Computed values

With PBE, we obtain for β-Ge3N4 (0001) (6.2 Å thick film) a computed band gap of 1.01 eV. Calculations on In2Ga2AlP5 (R3m) with revPBE+D3(BJ) yield a hole mass (harmonic mean over directions) of 0.225 m_e. Calculations on TiSi (0 1 0) (Cmmm) (16.4 Å thick film) with PBE (remark: doubtful: it includes the strain energy of another functional's geometry) yield a surface energy of 1.13 J/m². With r2SCAN+D4, we obtain for substitutional Al on the Ga site (Al(Ga)) in Ag3Ga (Pm-3m) (substituted fraction x = 1/8) (remark: doubtful) a density of states within about 0.4 eV of the Fermi level of 0.334 states/eV per atom. Calculations on InGaAlBSb4 (0 1 0) (Cm) (4.3 Å thick film) with LDA yield an ionization energy of 5.24 eV. Calculations on substitutional As on the Se site (As(Se)) in a sheet of ordered GeS1.5Se0.5 (substituted fraction x = 1/6) with PET-OMAD-S (machine-learned potential) yield a substitution energy of 1.35 eV. Calculations on fluorite CdF2 (1 1 0) (9.4 Å thick film) with PET-MAD-S 1.6 (machine-learned potential) yield a surface energy of 0.73 J/m². Calculations on substitutional Hf on the Ga site (Hf(Ga)) in ordered In0.75Ga0.25Sb (P-43m) (substituted fraction x = 1/4) with r2SCAN yield a largest spin moment on one atom of 0.432 μB. With PBEsol, we obtain for ScGaO3 (R3c) a formation energy of -2.76 eV per atom. Calculations on ordered InSe0.5S0.5 (1 0 0) (Pmn2_1) (8.2 Å thick film) with PBE yield a surface energy of 0.40 J/m². With PBE, we obtain for Ga4SeS5 (P1) a density of 3.694 g/cm³, a mean distance to the nearest neighbour of 2.327 Å, a lattice constant a of 6.476 Å, a lattice constant b of 6.578 Å, a lattice constant c of 6.620 Å and a mean distance from Se to its 2 nearest neighbours of 2.362 Å. With HSE06, we obtain for a neutral In-on-Al antisite (In(Al)) in InAl2Sb3 (I-4m2) (supercell of 30 atoms) a computed widest gap near the Fermi level of 1.565 eV and a computed gap between filled and empty levels of 1.565 eV. With PBEsol, we obtain for AuAlTe2 (11-20) (P3m1) (4.4 Å thick film) a mean distance to the nearest neighbour of 2.591 Å, a distance between the film's outermost nuclei of 3.507 Å and a shortest distance between two atoms of 2.582 Å. Calculations on TiNbMo2 (Imm2) with MACE-MPA-0 (machine-learned potential) yield a lowest optical phonon at the zone centre (negative if imaginary) of 170.3 cm⁻¹. With r2SCAN+D3(BJ), we obtain for substitutional Si on the Ga site (Si(Ga)) in 2H β-GaSe (substituted fraction x = 1/16) a lattice constant a of 3.762 Å, a lattice constant c of 16.03 Å, a mean distance from the doped site to its 4 nearest neighbours of 2.377 Å and a change in volume per atom of -0.640 %. With optB88-vdW, we obtain for the (110) surface of MnFePdNi (P4mm) (3.8 Å film) (remark: doubtful: it includes the strain energy of another functional's geometry) a surface energy of 2.06 J/m². With PBE, we obtain for CsInI2 (10-10) (P-3m1) (9.0 Å thick film) a mean distance to the nearest neighbour of 3.422 Å, a distance between the film's outermost nuclei of 6.697 Å and a shortest distance between two atoms of 3.248 Å. Calculations on Hf4Al2CN (11-20) (P-3m1) (6.4 Å thick film) with PET-OMat-S (machine-learned potential) yield a surface energy of 1.94 J/m². Calculations on BaGe5 (1 1 0) (Imma) (8.4 Å thick film) with WC yield a work function of 3.89 eV. With PBE, we obtain for Si6CGe5 (P3m1) a density of states within about 0.4 eV of the Fermi level of 0.074 states/eV per atom. Calculations on a slab model of the (110) surface of LiI (around 11 Å in thickness) with PBE yield an electron affinity of 2.18 eV. Calculations on LiAgCl2 (11-20) (R-3m) (7.4 Å thick film) with PBEsol yield an ionization energy of 5.86 eV. Calculations on Ti (Fm-3m) with rev-vdW-DF2 yield a density of states within about 0.2 eV of the Fermi level of 1.651 states/eV per atom and a mean Fermi velocity of 3.631 10⁵ m/s. Calculations on CsKSnCl6 (1 1 0) (F-43m) (7.4 Å thick film) with PBE yield a surface energy of 0.06 J/m². With PBE, we obtain for substitutional vanadium on the Nb site in a sheet of NbWS4 (substituted fraction x = 1/6) (remark: doubtful: it includes the strain energy of another functional's geometry) a substitution energy of 0.65 eV. Calculations on Si (R-3m) (with +1% equibiaxial strain applied parallel to (111)) with PBE (remark: doubtful: the k-points may have missed a band edge, or a crossing of bands) yield a computed widest gap near the Fermi level of 0.755 eV and a computed gap between filled and empty levels of 0.755 eV. In the lab, unstrained Si (adamantine, Fd-3m) shows a band gap of 1.12 eV (300 K). Calculations on the (110) surface of xenotime YPO4 (I41/amd) (7.3 Å film) with PBEsol yield an ionization energy of 7.37 eV. With PET-OMAD-S (machine-learned potential), we obtain for a neutral Ag-on-Al antisite (Ag(Al)) in AgAlTe2 (R-3m) (52-atom cell, chemical potentials of the pure elements) a formation energy of 0.84 eV. Calculations on a neutral vacant Ir site (Va(Ir)) in C15 SrIr2 (in the strontium-rich limit, using a cell of 24 atoms) with PBEsol yield a formation energy of 0.83 eV. Calculations on a neutral vacant O site (Va(O)) (next to 2 Mn and 1 V) in MnVO4 (Pmn2_1) (supercell of 24 atoms) with PBE yield a density of states within about 0.4 eV of the Fermi level of 0.396 states/eV per atom, a spin polarisation near the Fermi level of 62.05 %, a net spin moment of the cell of 18 μB and a largest spin moment on one atom of 2.789 μB. Calculations on the (0001) surface of corundum-type In2O3 (R-3c) (12.3 Å film) with HSE06@PBE yield a computed band gap of 2.59 eV. In the lab, bulk In2O3 (corundum (α), R-3c) shows an optical gap of 3.7 eV. Calculations on InGa2As3 (1 0 0) (Imm2) (6.1 Å thick film) with r2SCAN+D3(BJ)-ATM yield a surface energy of 0.79 J/m².